crystal	symmetry	functional	hole effective mass m$_h$* harmonically averaged over directions [mₑ]
ordered Hf$_{0.25}$Zr$_{0.25}$Ti$_{0.5}$O$_2$	Pm	DFT-PBE	1.840
Al$_2$BiLaO$_6$	I$\bar{4}$2m	DFT-PBE	1.259